Computed values

NaCdF₃ (space group R3c, rhombohedral) (-2% strain applied along the [112̄0] axis) was studied in DFT (PBEsol), where its median optical transition energy E_med equals 11.18 eV, its E_strained − E_unstrained equals 1.019 meV atom⁻¹ and its applied uniaxial stress (σ > 0 for tension) equals -0.965 GPa. Mg₂SnZnO₄ (space group P2/m, monoclinic) (16 GPa) was studied in DFT (PBEsol), where its median optical transition energy E_med equals 4.750 eV.